Calculated properties

When CoRu3Si8 [Pmmm] is calculated with r2SCAN+rVV10 (remark: doubtful: it includes the strain energy of another functional's geometry), the formation energy is -0.34 eV per atom.
We ran DFT (LDA) on SnPbSeTe [P4/mmm] and found that its formation energy is -0.33 eV per atom.
When CsLiClBr [No. 160] is calculated with PET-OMat-S+D3(BJ) (machine-learned potential), the formation energy is -1.92 eV per atom.
When Ga2CS [No. 156] is calculated with PET-OMat-S (machine-learned potential), the formation energy is -0.05 eV per atom.
We ran vdW-DF on NbWSe3Te [No. 156] and found that its formation energy is -0.48 eV per atom.
We ran DFT-PBEsol on Sr2ZrRuO6 [No. 12] and found that its formation energy is -2.65 eV per atom.
We ran DFT-PBEsol on TaNbN2 [C2] and found that its formation energy is -1.57 eV per atom.
When In4PAs2Sb [No. 8] is calculated with DFT-PBEsol, the formation energy is -0.15 eV per atom.
We ran PET-OMAD-S (machine-learned potential) on YSc2Al2N5 [No. 160] (ordered, space group R3m, 30% unlike pairs) and found that its formation energy is -1.63 eV per atom.
When Pb2CGe [No. 156] is calculated with SCAN, the formation energy is 1.00 eV per atom.
We ran DFT-PBEsol on Ti3Ni3Ga2B [No. 38] and found that its formation energy is -0.39 eV per atom.
When a sheet of MgHgCl4 is calculated with DFT-PBE, the formation energy is -1.22 eV per atom.
We ran WC on Ru2CoPtAl4 [No. 123] (remark: doubtful: it includes the strain energy of another functional's geometry) and found that its formation energy is -0.74 eV per atom.
We ran WC on LiInW2O8 [P2] (remark: doubtful: it includes the strain energy of another functional's geometry) and found that its formation energy is -2.12 eV per atom.
We ran DFT-PBE on GaAl2Sb3 [Imm2] (remark: doubtful: it includes the strain energy of another functional's geometry) and found that its formation energy is -0.17 eV per atom.
When Ti2HfVSi8 [C222] is calculated with LAK (remark: doubtful: it includes the strain energy of another functional's geometry), the formation energy is -0.37 eV per atom.